DD-PBE0 on HSE06 geometries run on 4H-SiC (P63mc), Si on C's site next to Ti on Si's site, 4H polytype, charge +3, spin 1/2, on the quasi-cubic site of C and the quasi-cubic site of Si, about Cs symmetry, nucleus: Si with 4 C at 1.85 to 1.92 Å, 2.81 Å from the atom with the most spin, mean of 2 alike (remark: the ground state is unsure) finished: N↑ − N↓ in the atom's Voronoi cell = 0.002 electrons